First-principles data

the gas-phase reaction Ga(C2H5)F2 + HF → GaF3 + C2H6 was studied in r2SCAN-D4//ωB97X-D3(BJ), where its reaction enthalpy at 298 K equals -64.8 kJ/mol.
Within PW6B95-D3(BJ)//ωB97X-D3(BJ), gas-phase abstraction from Ta(CH3O)5 by atomic oxygen to form Ta(CH3O)4(HCHO) and OH (remark: the same calculation in ωB97M-V missed its lab check on transition metals' reaction enthalpies) is found to have a reaction enthalpy at 298 K of -41.6 kJ/mol.
Within ωB97M-V//ωB97X-D3(BJ), NbBr5 + SiHCl3 → Nb(SiCl3)Br4 + HBr (silylation, gas phase) (remark: not checked against measurements; an atom bridges the metal and another atom in the product) is found to have a reaction enthalpy at 298 K of 85.8 kJ/mol, a Gibbs energy of reaction at 100 °C and 1 bar of 93.5 kJ/mol, a Gibbs energy of reaction at 200 °C and 1 bar of 96.3 kJ/mol, a Gibbs energy of reaction at 300 °C and 1 bar of 99.0 kJ/mol and a Gibbs energy of reaction at 400 °C and 1 bar of 101.7 kJ/mol.
the bimolecular gas-phase abstraction step CF3 + SiCl(CH3)3 → CHF3 + SiCl(CH2)(CH3)2 was studied in PBE0-D3(BJ)//ωB97X-D3(BJ), where its reaction enthalpy at 298 K equals -11.7 kJ/mol.